BaInAlGe₂ (P3m1, #156)
functional: PET-OMAD-S (machine-learned potential)
mean atomic volume: 26.1 Å³ per atom

ZnPdCuSn (I-4m2, #119)
functional: DFT (PBEsol)
mean atomic volume: 15.2 Å³ per atom

Cs₂Au₂Zn₂Te₃Se (Cm, #8)
functional: BEEF-vdW
mean atomic volume: 36.0 Å³ per atom

CdHgSeTe (Pm, #6), uniaxial strain ∥ [001]: +1.6%
functional: r2SCAN meta-GGA
mean atomic volume: 32.3 Å³ per atom

CaZr2TeO8 (Cmmm), -1.5% biaxial strain in the (001) plane
functional: HSE06 hybrid DFT
mean atomic volume: 12.5 Å³ per atom

TiMoPtNi (Pmmm, #47)
functional: PET-OMat-S (machine-learned potential)
mean atomic volume: 14.3 Å³ per atom

TlHS (P-1, #2)
functional: HSE06+D3(BJ)
mean atomic volume: 22.1 Å³ per atom

Mo₂WB₆ (R-3m, #166)
functional: r2SCAN meta-GGA
mean atomic volume: 8.8 Å³ per atom

antiperovskite Ni₃InN
functional: r2SCAN meta-GGA
mean atomic volume: 11.3 Å³ per atom

BaSrS2O8 (R-3)
functional: r2SCAN+D3(BJ)+SOC
mean atomic volume: 14.3 Å³ per atom

GeSi₂ (P3m1, #156), uniaxial strain ∥ [0001]: +1.2%
functional: PET-OMat-S (machine-learned potential)
mean atomic volume: 21.6 Å³ per atom

HgGa₂S₂Se₂ (C2, #5), 3 GPa
functional: r2SCAN meta-GGA
mean atomic volume: 23.0 Å³ per atom